With DFT (PBEsol), we obtain for TiVMoCu in F-43m an electron-phonon resistivity at 300 K of 36 micro-ohm cm. With r2SCAN meta-GGA, we obtain for Ru2Rh3Al5 in #123 an electron-phonon resistivity at 300 K of 6 micro-ohm cm. Calculations on HfTiMoNi in P4mm (on the lattice of HfTiMoPd) with DFT (PBEsol) yield an electron-phonon resistivity at 300 K of 29 micro-ohm cm. Calculations on Ta2RhAl3 in #194 with DFT (PBEsol) yield an electron-phonon resistivity at 300 K of 45 micro-ohm cm. Calculations on NiCuAl in #44 with r2SCAN meta-GGA yield an electron-phonon resistivity at 300 K of 7 micro-ohm cm. With DFT (PBEsol), we obtain for Ta2Ni2Ga in #65 an electron-phonon resistivity at 300 K of 24 micro-ohm cm. With DFT (PBEsol), we obtain for Lu2N in #164 (lattice parameters set to Y2N values) an electron-phonon resistivity at 300 K of 45 micro-ohm cm. Calculations on ZrWTiN2 in #9 with r2SCAN meta-GGA (remark: doubtful) yield an electron-phonon resistivity at 300 K of 86 micro-ohm cm. Calculations on Mg3Si2 in #127 with r2SCAN meta-GGA yield an electron-phonon resistivity at 300 K of 11 micro-ohm cm. With r2SCAN meta-GGA, we obtain for Ni2CuAl in #119 an electron-phonon resistivity at 300 K of 7 micro-ohm cm. Calculations on ZrV3In2C2 in #156 with DFT (PBEsol) yield an electron-phonon resistivity at 300 K of 67 micro-ohm cm. With r2SCAN meta-GGA, we obtain for CaPdCuZn in R3m an electron-phonon resistivity at 300 K of 10 micro-ohm cm.